Calculated properties

HSE06 predicts that KCrTeO<sub>6</sub> (P312, #149) (at 5 GPa) (remark: doubtful) has a conduction-band effective mass of 4.98 m0.

MGGAC gives CuYS2 (P-4m2) a conduction-band effective mass of 0.35 m0.